Calculated properties

- hexagonal lanthanum sesquioxide, substitutional zirconium on the lanthanum site, charge -1: r2SCAN average net Bader charge of 3 oxygen atoms at a distance of 2.1 Å from the defect centre -1.40 e, average net Bader charge of 2 oxygen atoms at a distance of 2.2 Å from the defect centre -1.38 e, average net Bader charge of 2 oxygen atoms at a distance of 3.4 Å from the defect centre -1.42 e, average net Bader charge of 4 lanthanum atoms at a distance of 3.5 Å from the defect centre 1.99 e, net atomic charge from Bader analysis for one La atom 3.8 Å from the center of the defect 2.06 e, average net Bader charge of 2 lanthanum atoms at a distance of 3.9 Å from the defect centre 2.10 e
- a-In–Ga–Zn–O with cation ratio In:Ga:Zn = 5:1:6, Ga atom (neighbours O at 1.83, 1.86 and 1.88 Å; H at 1.57 Å; nearest metal In at 3.05 Å; 1.57 Å from the defect) at an O vacancy with one H 3.2 Å away (charge -1; as H on metal; the missing O was bonded to 1 In, 1 Ga and 1 Zn; the metals nearest to the vacant site are In at 1.7 Å, In at 2.0 Å, In at 2.3 Å, Zn at 2.3 Å and Zn at 3.7 Å): r2SCAN ΔSCF (remark: not checked against measurements; a learned potential made the glass; the structure isn't a minimum in HSE06; metals trap two of the electrons, and in HSE06 such forms are almost never as stable as charge +1; without the cell's charged background, about 0.2 eV higher per unit of positive charge) Ga 2p core-level binding energy shift relative to the Ga average in the defect-free film 0.00 eV
- reaction Ir(C2H4)2(acac)* → Ir(C2H4)(acac)* + C2H4* on Ir(211) precovered with 7.7 O per nm², 1.82 nm² cell, acac: acetylacetonate: harmonic transition-state theory on rev-vdW-DF2 (remark: this method missed its lab check on clean surfaces' barriers; DFT didn't follow the whole path; may be too fast, as any rise to the separated fragments isn't counted) log10(k1/s⁻¹), forward step, T = 200 °C 3.7, log10(k1/s⁻¹), forward step, T = 300 °C 5.3, log10(k1/s⁻¹), forward step, T = 400 °C 6.4, decadic logarithm of the reactive sticking coefficient at 300 °C in the absence of blocking by the layer 0.0
- aqueous-phase scission of the silicon–oxygen bond in Si(OSiH3)F2-OSiH3 (a molecular model for SiO2) by the F⁻ ion, no further explicit waters, etchant at 1 mol/L, associative path: ωB97M-V/SMD//B3LYP-D4 (remark: this method missed its lab check; the change with temperature is unreliable; rough, as its top isn't a saddle; with so few waters the barrier may be far off) Δ‡G at 80 °C (greatest increase from the reactants or any preceding local minimum) 120.4 kJ/mol, base-10 logarithm of the per-bond Eyring rate in s⁻¹ at 80 °C and an etchant concentration of 1 mol L⁻¹ -4.9
- elementary step MoO2* → MoO* + O* on the O-precovered (11.8 per nm²) Si-terminated Mo3Si(110) surface, 1.35 nm² cell: optB88-vdW//rev-vdW-DF2 (remark: the same calculation in rev-vdW-DF2 missed its lab check on clean surfaces' barriers; the surface itself rearranges; the layer rearranges into a higher form than its reference, and a lower one may exist; the layer has a lower arrangement that the search missed) transition-state energy relative to the adsorbed reactant 1.32 eV
- bixbyite In2O3 (Ia-3), Mg on In's site next to interstitial F, charge -1, spin 1/2, on the In site with 6 O at a mean 2.18 Å, about C1 symmetry, nucleus: In with 6 O at 2.15 to 2.28 Å and 1 F at 2.16 Å, 2.18 Å from the atom with the most spin: HSE06 (remark: a lower, rearranged state exists) e²Qq/h of ¹¹⁵In -104 MHz, asymmetry parameter of the electric-field-gradient (EFG) tensor 0.86, spin-up minus spin-down electron count in the atom's Voronoi cell -0.005 electrons, site-projected net spin of s character (PAW sphere) -0.003 electrons, p-projected spin magnetization within the atom's PAW sphere -0.005 electrons
- heavily doped AlAs (F-43m) with 1.56% substitution of As by Te ([Te] = 3.4×10²⁰ cm⁻³), periodic array of neutral dopants, at the undoped r2SCAN lattice, no spin-orbit coupling: r2SCAN (remark: the same calculation in HSE06 missed its lab check) calculated bandgap shift upon doping, measured between the host-like band edges -0.007 eV
- BF3 adsorbed on GaN(0001) with NH2 on 3/4 of the top Ga atoms and NH3 on the remaining 1/4, coverage 0.95 per nm², intact: r2SCAN+rVV10 (remark: the slab has an unscreened polarization field) shortest B-N bond length between adsorbate and surface 1.60 Å, shortest H···F hydrogen-bond distance (surface N-H donor) 1.84 Å, largest change in boron-fluorine bond length on adsorption 0.086 Å
- monoclinic hafnium(IV) oxide (P21/c), defect pair of substitutional tungsten on the hafnium site and substitutional silicon on the hafnium site, charge +1, spin 1/2, about C1 symmetry, nucleus: Hf with 7 O at 2.07 to 2.24 Å, 3.47 Å from the atom with the most spin: r2SCAN on HSE06 geometries spin-up minus spin-down electron count in the atom's Voronoi cell 0.004 electrons
- the aqueous conversion of [Zr(C7H3NO4)(OH)2(H2O)2] (pentagonal bipyramidal, singlet, ligand bound by 2 carboxyl O and 1 ring N) to [Zr(C7H3NO4)(OH)2(H2O)3] (dodecahedral, singlet, ligand bound by 2 carboxyl O and 1 ring N), balanced by liquid water; ligand, in any protonation state: dipicolinate: ωB97M-V/SMD//B3LYP-D4 with 12 explicit outer waters and a learned potential's vibrations (remark: not checked against measurements; unsure by about 10 kJ/mol) ΔG⦵ at 25 °C 3.0 kJ/mol
- O interstitial near where Al2O3 meets the (0001) face of Al0.25Ga0.75N, 0.9 Å into the amorphous Al2O3 from interface 1, the Ga face, (0001), of Al0.25Ga0.75N against Al2O3, bonded to 3 Al at charge +1, bonded to 3 Al at charge -2: TASK (remark: one site in one model; a metastable level in HSE06; the defect moves or rebonds away from this site; the same calculation in HSE06 missed its lab check) Fermi level position above the Al0.25Ga0.75N VBM where the stable charge state changes between 0 and -1 1.10 eV
- EtSH adsorbed on GaAs(100)-(2×2), ending in As dimers with one H each, coverage 0.78 per nm², intact: rev-vdW-DF2//r2SCAN+rVV10 (remark: not checked against measurements) Ead (negative values indicate attraction to the surface) -0.39 eV
- reaction Ru(CH3)Cp(CO)2* → Ru(CH3)(CO)2* + (Cp)* on Ru(0001) precovered with 7.5 CO per nm², 1.59 nm² cell: rev-vdW-DF2 (remark: this method missed its lab check on clean surfaces' barriers; the barrier may be too high, as the path starts above the reactants' lowest state; the path may rise further; only an estimate, as no saddle converged) transition-state energy relative to the adsorbed reactant 1.30 eV, apparent activation energy relative to the gas-phase reactant -1.24 eV
- c-boron monoarsenide, defect pair of a vacant boron site and substitutional carbon on the arsenic site, charge 0, C3v symmetry, local vibrational mode: the 4th highest of 5, in a phonon gap: r2SCAN (remark: another spin is lower in r2SCAN) proportion of the vibrational mode's kinetic energy localised on the carbon of the defect 0.51, mode KE fraction on one B at 1.62 Å from defect C (max. of 3 values) 0.12, 2nd largest fractional contribution to the mode kinetic energy among the 3 B neighbours 1.62 Å away from the C of the defect 0.12, kinetic energy fraction of the mode localised on the 3rd largest contributor of the 3 B neighbours at 1.62 Å from the defect C 0.12, vibration angle of the defect's C atom from a ⟨111⟩ direction 1 deg
- (Mg, Ge)-codoped w-GaN with Mg on 8.33% and Ge on 8.33% of cation sites, stress-free, one quasi-random Ga40Mg4Ge4N48 cell, lowest unconstrained path found for polarization reversal in 48 formula units: r2SCAN+rVV10 (remark: not checked against measurements) polarization reversal barrier 111.0 meV per formula unit
- Mn at the Σ3(110) twist GB in bcc Mo, substituting for Mo, 1.19 solute atoms per nm²: LDA (remark: the functionals differ on the solute's moment) manganese solute magnetic moment 1.96 μB
- reaction 1/2 [RhCl(CO)2]2(g) + 1/4 N2H4(g) → Rh(s) + 2 CO(g) + 1/4 N2(g) + HCl(g): RPBE//rev-vdW-DF2 (remark: this method missed its lab check, putting depositions too far uphill) ΔrG at 200 °C, pi = 1 bar for every gas -0.28 eV
- perovskite BaZrO3 with 1 Y for Zr and 1 Ta for Zr in 8 formula units, lowest arrangement found, stress-free, space group P4/m, pseudocubic axes a ≤ b ≤ c: PBEsol (remark: not checked against measurements) lattice parameter along the a axis 4.172 Å, cell parameter along the b axis 4.172 Å, lattice constant c 4.205 Å, formula unit volume Vfu 73.19 Å3, avg. ∠M–X–M (X = anion linking MX₆ octahedra) 171.7 deg
- monoclinic zirconium(IV) oxide, nickel interstitial, charge +2: PBEsol on-site force constant of Ni along the softest direction 9.0 eV/Å², middle eigenvalue of the on-site force-constant matrix of Ni 31.4 eV/Å², on-site force constant of Ni along the stiffest direction 35.5 eV/Å²
- rhombohedral dibismuth triselenide (R-3m), iron interstitial, in the growth that favours it most, with chemical potentials relative to the elements of -0.05 eV for Fe: r2SCAN+rVV10 with HSE06 band edges (remark: a lower state may be missing; not checked against measurements) formation energy in the +3 charge state with the Fermi level at the valence band maximum -0.80 eV, formation energy in the +2 charge state with the Fermi level at the valence band maximum -0.38 eV, formation energy (EF = Eg/2) 0.42 eV
- HfF4(-111), reaction Hf* + 4 F* + 3 Al(CH3)3(g) → Hf vacancy + HfF(CH3)3(g) + 3 AlF(CH3)2(g) at a top Hf atom (originally bonded to 6 F), 1.78 nm² cell: ωB97M-V//r2SCAN+rVV10 (remark: r2SCAN+rVV10 missed its lab check on which materials etch) ΔE_rxn per atom removed (overall reaction) 3.63 eV
- interstitial Pd inside the layer in free-standing monolayer 2H-MoSe2: rev-vdW-DF2 (remark: the same atoms are lower as another defect; not checked against measurements) binding energy of the free neutral atom to the sheet (positive if bound) -0.67 eV
- mono-F-terminated Ge(111), one F per top-layer Ge, etch step (*Ge)3GeF + NH3(g) → (*Ge)3Ge(NH2) + HF(g) (NH3 replacing F), 1.25 nm² cell: transition-state theory on rev-vdW-DF2//r2SCAN+rVV10 (remark: r2SCAN+rVV10 missed its lab check on barriers; the products lie above the transition state; the saddle may be that of another motion) log10(rate/s⁻¹) per free site, from the gas at 1 Torr and 250 °C 3.7, log10(rate/s⁻¹) per free site, from the gas at 1 Torr and 600 °C 2.9, log10 kf (s⁻¹) at 25 °C, from an intermediate over the barrier 3.7, log10 kf (s⁻¹) at 250 °C, from an intermediate over the barrier 7.6, log10 kf (s⁻¹) at 600 °C, from an intermediate over the barrier 9.7
- ferroelectric Pca2_1 Hf0.5Zr0.5O2(001) film sandwiched between Mo(110) electrodes under short-circuit conditions, 8 cation planes thick, ordered alloy, bcc Mo strained to fit the film, abrupt single-domain model, polarization counted from cubic fluorite, with Ti in place of the metal of the electrode's first plane at its top interface, polarized toward the top interface: spin-polarized r2SCAN+rVV10 on geometries relaxed without spin (remark: the same calculation in HSE06 missed its lab check; a band edge is near the Fermi level in r2SCAN+rVV10, so carriers may spill into the film; electrons in the film probably pin an interface's barrier) Schottky barrier for electrons ΦBn (P away from the contact) 1.45 eV, electron Schottky barrier height with polarization pointing toward the interface 0.28 eV, hole barrier Φh at the interface with negative bound polarization charge 3.14 eV, depth of the valence-band maximum below the electrode Fermi level (P toward the interface) 4.31 eV